DFT results

α-cristobalite SiO₂(101) at a single-silanol coverage of 4.9 groups/nm², etch step (*CH2)(*O)2SiF + HF(g) → (*CH2)(*O)SiF2 + *OH (HF breaking the Si-O back bond; CH2 in place of one of the site's O neighbours), 1.63 nm² slab model by HSE06-D3(BJ)//r2SCAN+rVV10 with a ωB97M-V cluster correction (remark: r2SCAN+rVV10 missed its lab check on barriers) => reaction barrier measured from the adsorbed initial state 1.72 eV, transition-state energy relative to the separated reactants 1.02 eV, reverse activation energy 0.85 eV
bare TiN(100), reaction Ru(tmm)(CO)3 → Ru(tmm)(CO)2* + CO* (Ru(tmm)(CO)3 = tricarbonyl(trimethylenemethane)ruthenium) at a full inhibitor layer of pivalic acid (bound by tBuCOOH → C5H9O2* + ½ H2; 3.9 per nm²), 1.78 nm² cell by r2SCAN+rVV10 (remark: not checked against measurements; from a constrained structure, not a true saddle; its electronic state is in doubt; the reference layer relaxed to a lower form) => energy barrier with respect to the adsorbed state 5.83 eV
Si(100)(2×1)-F, one F atop each dimer atom, etch step (*Si)2(*SiF)Si• + IF5(g) → (*Si)2(*SiF)SiF + IF4(g) (the dangling bond taking F from IF5), A = 1.18 nm² per surface cell by HSE06-D3(BJ)//r2SCAN+rVV10 (remark: this method missed its lab check on barriers; semilocal DFT tends to lower or remove radicals' barriers) => reaction barrier with respect to the adsorbed reactant 0.39 eV, transition-state energy relative to the separated reactants -0.14 eV, activation energy of the reverse reaction, measured from the adsorbed products 1.90 eV, overall activation barrier including product desorption (maximum energy increase from any state to a subsequent one) 0.39 eV
Si₀.₅Ge₀.₅(100)-(2×1):Cl (one Cl per dimer atom), etch step (*Ge)2(*SiCl)GeCl + Cl2(g) → (*Ge)2GeCl2 + *SiCl2 (Cl2 breaking the Ge-Si dimer bond), attack on the 2.47 Å bond of Ge, initial distances to Cl, Ge, Ge and Si of 2.16, 2.44, 2.45 and 2.47 Å respectively, 1.22 nm² slab cell by RPBE//r2SCAN+rVV10 (remark: r2SCAN+rVV10 missed its lab check on barriers; a lower path may exist; a state is metallic, and so sensitive to the k-mesh; one random arrangement of the alloy) => reaction barrier measured from the adsorbed initial state 1.79 eV, transition-state energy relative to the separated reactants 1.88 eV, reverse activation energy 2.05 eV, overall barrier height (largest energy of any state relative to any preceding state) 1.88 eV